Formula, Symmetry, System, Method, Result, lab value
B₂NAs, P3m1, at the lattice parameters of B₂NP, LDA, DOS near E_F (about ±0.2 eV) 0.215 states/eV per atom, -
GeSi11, Cm, +2.4% biaxial strain in the (001) plane, r2SCAN, computed minimum direct energy gap 0.955 eV, -
AuSn₂, I4/mmm, -2.4% biaxial strain parallel to (001), PBEsol, E(ε) − E(0) 8.404 meV per atom; average in-plane stress (σ_xx + σ_yy)/2 (tensile > 0) -2.269 GPa, -
FePt₂Ni₉, Cmmm, +4.5% biaxial strain parallel to (001), SevenNet-0 (machine-learned potential), volume 11.9 Å³/atom, -
InGaAlSb₃, Imm2, -, PBEsol, "E − E(Cm, form 1) 1.48 meV per atom", -
InBiO2, P4mm, -, MACE-MPA-0 (machine-learned potential), lowest ω_opt(Γ) (< 0 if imaginary) 72.19 cm^-1, -
Co₂Ag₃Cu, P2/m, -, PBEsol, d_min(Co–first shell) 2.422 angstrom; maximum first-shell Co–neighbour separation r_max 2.822 angstrom, -
Cd3ZnSe4, Pc, -, Stillinger-Weber (force field), G_VRH 31.33 GPa; Young's modulus (Voigt–Reuss–Hill average) 79.47 GPa; frequency of the highest optical mode at Γ in the computed cell 308.0 cm^-1; total energy with respect to the P21-ordered phase 0.927 meV per atom; Poisson's ratio (Hill) 0.268; longitudinal wave velocity of the polycrystalline aggregate 4.183 km/s, -
Nb₃S₄Se₂, -, two-dimensional structure, PBEsol, E_f -1.03 eV/atom, -
CdMnTe2, Cm, +1.5% biaxial strain in the (001) plane, PBEsol, net magnetization 0.00 μ_B/atom, -
Ta2NiSe5, -, "sheet, +4.5% biaxial strain in its plane", MACE-MPA-0 (machine-learned potential), "E(ε) − E(0) 33.77 meV per atom; average in-plane stress σ_2D (+ tensile, − compressive) 3.302 N/m", -
MoNBr, Cmmm, pressure: 6 GPa, PBE, lattice parameter along the a axis 6.569 angstrom; cell length b 9.351 angstrom; unit-cell parameter c 3.086 angstrom; mass per unit volume 6.652 g/cm^3; nearest-neighbor distance averaged over all atoms 2.174 angstrom; average distance from the Mo site to the atoms in its nearest-neighbour shell 2.009 angstrom, -
Cu₃S₄, Fd3̄m, -, LDA, DOS near E_F (about ±0.4 eV) 0.789 states/eV per atom, -
GeSiN₂O, P2₁, +1.5% biaxial strain parallel to (100), HSE06@PBE, computed electronic band gap 4.94 eV, -
cotunnite-type stannous chloride, -, -, r2SCAN+rVV10, E_f -1.21 eV/atom, "formation enthalpy = -325 kJ/mol, or -1.12 eV/atom (298 K)"
TiN (titanium nitride), -, +0.75% biaxial strain parallel to (001), MEAM (force field), E(ε) − E(0) 2.288 meV per atom; average in-plane stress (σ_xx + σ_yy)/2 (tensile > 0) 5.044 GPa, -